DFT results

| Formula | Symmetry | Case | Theory | VBM depth below vacuum [eV] |
|---|---|---|---|---|
| (100) tetragonal Ge2Si surface | I-4m2 | 8.0 Å film, hydrogen-capped | HSE03 | 4.9 |